First-principles data

Task: estimate the HSE06@PBE result for ordered Sn0.125Si0.875C in #156 (+2.25% [11-20]/[0001] shear strain).
Answer: calculated band gap 1.64 eV

Task: estimate the DFT-PBE result for a nanosheet of ordered AlSe0.5S0.5.
Answer: electron affinity 3.96 eV